Calculated properties

1. V4C2SSe [P-6m2], on the lattice of Ti4C2SSe: HSE03+SOC DOS within ~0.2 eV of E_F 0.386 states/eV per atom
2. Ga₂Al₂As₃Bi [#42]: WC enthalpy of formation -0.25 eV atom⁻¹
3. Ti₄C₃ [#65]: SCAN+rVV10 mean atomic volume 11.4 Å3/atom
4. ZrHf₂S₂Se₄ [#12], -2% biaxial strain in the (001) plane: r2SCAN+D3(BJ) strain energy 5.116 meV/atom, half-trace of the in-plane stress tensor (compression negative) -1.751 GPa
5. LiO [P42/mnm]: r2SCAN+D3(BJ)-ATM ε(0) 5.6
6. Al₅Si [#189]: rev-vdW-DF2 enthalpy of formation 0.11 eV atom⁻¹
7. Pd₂SiGeS₈ [#2]: SCAN+rVV10 harmonic mean of the directional hole effective masses 0.929 m_0, ΔH_mix relative to PdSiS₄ (C2/m) and PdGeS₄ (C2/m) 1.895 meV/atom
8. Ga₄IrPdLa₂ [#38]: HSE06 (remark: without LO-TO splitting) highest-frequency Γ mode without LO–TO splitting 216 cm^-1
9. GeSi₃ [#115], at 0.5 GPa: PBEsol calculated E_g (direct) 0.506 eV
10. BaPd2Sn2 [P-1]: PBEsol+DMFT calculated band gap E_g 0.00 eV
11. Hg₃MnSe₄ [#111]: PBEsol bulk elastic modulus 52 GPa
12. Cs3Au2Br [Immm], at 2 GPa: PET-OMat-S (machine-learned potential) (remark: without LO-TO splitting) highest-frequency Γ mode without LO–TO splitting 95 cm^-1